Calculated properties

| Compound | Symmetry | Case | measured | Functional | Remark | Result |
|---|---|---|---|---|---|---|
| LaSc2Ga3 | #123 | +1.6% biaxial strain in the (001) plane | - | PET-OMAD-S (machine-learned potential) | without LO-TO splitting | top optical phonon 214 cm⁻¹ |
| HgO | #160 | - | - | PBEsol | without LO-TO splitting | top optical phonon 298 cm⁻¹ |
| LiCu2BiS4 | #121 | - | - | HSE06 | - | bulk modulus 51 GPa |
| Ta2Pt3 | #69 | - | - | r2SCAN | - | density of states within about 0.4 eV of the Fermi level 0.552 states/eV per atom; highest zone-centre vibration of the computed cell 202.8 cm⁻¹ |
| Lu2CrO6 | #121 | +1.5% shear strain between [110] and [001] | - | r2SCAN | - | energy relative to the unstrained cell 0.243 meV/atom; shear stress 0.404 GPa |
| Mg4RhAu | P4/mmm | - | - | WC | - | energy of formation -0.42 eV per atom |
| 1T-HfSe2 | #164 | -1.6% uniaxial strain along [11-20] | unstrained HfSe2 (CdI2 type, P-3m1): a = 3.748 Å; unstrained HfSe2 (P-3m1): density = 7.46 g/cm³ | r²SCAN+D3(BJ) | - | lattice constant a 3.738 Å; lattice constant c 6.216 Å; density 7.501 g/cm³; mean distance to the nearest neighbour 2.653 Å; shortest distance from Se to its first shell of neighbours 2.653 Å; longest distance from Se to its first shell of neighbours 2.666 Å |
| BiAlSe3 | #160 | - | - | r²SCANh | - | calculated band gap 1.33 eV |
| rutile GeO2 | P42/mnm | +0.8% uniaxial strain along [001] | unstrained GeO2 (rutile, P42/mnm): a = 4.39, c = 2.86 Å; unstrained GeO2 (tetragonal, P42/mnm): density = 6.3 g/cm³ | r2SCAN | - | lattice constant a 4.402 Å; lattice constant c 2.901 Å; density 6.180 g/cm³; mean distance to the nearest neighbour 1.889 Å; shortest distance from Ge to its first shell of neighbours 1.889 Å; longest distance from Ge to its first shell of neighbours 1.904 Å |
| MnInAl2 | #139 | - | - | HSE06 | - | net moment 0.96 μB per atom |
| Sc2Pt2BiSb | #115 | - | - | r2SCAN | - | bulk modulus 117 GPa |
| HfAg2Au | #139 | - | - | HSE06 | - | density of states within about 0.2 eV of the Fermi level 0.426 states/eV per atom; mean Fermi velocity 5.586 10⁵ m/s |